Simulation summary

DFT (r2SCAN) predicts that Pt₄P₃N₅ (R3) has an energy of mixing from PtN2 and PtP2 in the Pa-3 structure of -5.703 meV/atom.